ωB97M(2) with measured sublimation enthalpies predicts that the reaction MoH2(EtCp)2(g) + 14 HCOOH(g) → Mo(s) + 28 CO(g) + 24 H2(g) (remark: the same calculation in ωB97M-V missed its lab check) has a reaction enthalpy at 298 K of 22.03 eV.